formula & system & theory & remark & energy of mixing from SnGeS2Se2 and SnGeS2Te2 as such sheets [meV/atom] \\
\hline
Sn₂Ge₂S₄Te₃Se & nanosheet & PBEsol & doubtful: the cell and its end members may not have kept one structure & 9.543 \\